DFT results

* polar orthorhombic (Pca21) HfO2 with Sc on 3.12% of the cation sites and Ta on 3.12% of the cation sites, stress-free, one quasi-random Hf30ScTaO64 cell, single domain, axis 1 the long one and 3 along the polarization as counted from fluorite: PBEsol (remark: not checked against measurements) piezoelectric constant d33 -1.9 pm/V, piezoelectric constant d31 -2.8 pm/V, piezoelectric constant d32 -1.9 pm/V, piezoelectric constant d15 -2.7 pm/V, piezoelectric constant d24 7.6 pm/V, piezoelectric constant d33,f of a clamped film (along c) -3.41 pm/V
* peroxide-type STH defect (q = +2) in a-InGaZnO₄ (low density, 5.24 g cm⁻³), in a few-Å radius around an O site at the VB edge (original nearest neighbors Ga 1.81 Å, Zn 1.93 Å, Zn 1.95 Å), EF at the CB edge, perfect film as reference: HISS (remark: a learned potential made the glass; not checked against measurements, and a related check on crystals missed; one site in one model) formation energy (charge +2) 4.96 eV
* gas-phase reaction PhMe → cyclo[C(CH2)CHCHCHCHCH] + H: CCSD(T)//PBE0-D3(BJ) reaction enthalpy at 298 K 375.6 kJ/mol
* an isolated pair of neutral Ru and Cs atoms, lowest electronic state found: scalar-relativistic r2SCAN highest occupied orbital energy (0.35 Å apart) -4.87 eV, highest occupied orbital energy (0.4 Å apart) -3.87 eV, highest occupied orbital energy (0.45 Å apart) -4.06 eV, highest occupied orbital energy (0.5 Å apart) -4.78 eV, highest occupied orbital energy (0.6 Å apart) -4.68 eV, highest occupied orbital energy (0.7 Å apart) -3.30 eV
* ZB Al₀.₇₅Sc₀.₂₅N containing 16.7% gadolinium (cation basis), no applied stress, one SQS realization with cell contents Al₂₈Sc₁₂Gd₈N₄₈: r2SCAN+rVV10 effective coordination number of Al 4.0, mean bond length of Al 1.924 Å, effective coordination number of Sc 4.0, mean bond length of Sc 2.079 Å, effective coordination number of Gd 4.0, mean bond length of Gd 2.248 Å
* amorphous Al₂O₃ with 7.2 OH/nm², reaction SiMe2(NMe2)2 → SiMe2(NMe2)* + NMe2* (SiMe2(NMe2)2 = bis(dimethylamino)dimethylsilane), 1.11 nm² surface unit cell: ωB97M-V//r2SCAN+rVV10 (remark: r2SCAN+rVV10 missed its lab check on barriers; one patch of a glass that a learned potential made; other bonds change too; the saddle covers only part of the step; the slab has a lower form) activation barrier (from the adsorbed state) 1.79 eV, transition-state energy (relative to the separated reactants) 0.27 eV
* a shorted capacitor of tetragonal (P4mm) PbTiO3 (001) between V(001) electrodes, 17 cation planes thick, ending in TiO2, bcc V strained to fit the film, abrupt single-domain model: PBEsol on r2SCAN+rVV10 geometries (remark: the same calculation in r2SCAN+rVV10 missed its lab check; the electrode is strained by up to 7.9%; sensitive to the k-mesh; carriers spilled into the film in r2SCAN+rVV10, so barriers and fields reflect a pinned band edge, not the interface; includes any change in the interface's bonding) change in the electron barrier on polarization switching (pointing away from the electrode minus toward it) 0.30 eV
* adsorbate-free Ru(0001), surface Ru atom (bonded to 9 Ru, and to C of the adsorbate; level with the adsorbate-free surface's top heavy atom; one of 3 alike) beside intact adsorbed CH3, at a coverage of 0.99/nm²: RPBE ΔSCF on r2SCAN+rVV10 geometries core-level Ru 3d5/2 binding energy (from the Fermi level, calibrated to one measured line) 279.78 eV, core-level Ru 3d5/2 binding-energy shift (relative to the substrate's own line) -0.21 eV